{"formula": "NiSi2", "sg": "Fm-3m", "case": "slab: large", "xc": "RPBE", "remark": "+1.01 eV on another face", "energy of adsorption of H minus that of CO using the Hammer–Hansen–Nørskov revised PBE (RPBE) functional [eV]": -0.17}
{"formula": "Pt2Ge", "sg": "#139", "xc": "RPBE", "remark": "+0.94 eV on another face", "energy of adsorption of H minus that of CO using the Hammer–Hansen–Nørskov revised PBE (RPBE) functional [eV]": 0.50}